Simulation summary

When the initial uptake of SiCl4 with no inhibitor on bare Si0.5Ge0.5(100), with buckled dimers (p(2×2)) versus amorphous SiO2 with 4.1 OH per nm² (precursor at 10 Pa) is calculated with transition-state theory on HSE06-D3(BJ)//r2SCAN+rVV10 (no better than guessing on published processes) (remark: r2SCAN+rVV10 missed its lab check on sticking probabilities; first steps on ideal surfaces, not a film's selectivity; one patch of a glass that a learned potential made; the reference surface relaxed to a lower form; the slab has a lower form; this approach missed its lab check on selectivity; uptake on bare SiGe is rough), the log10 of the uptake rate on bare SiGe over that on SiO2 (400 °C) is 6.4 and the log10 of the uptake rate on bare SiGe over that on SiO2 (500 °C) is 5.5.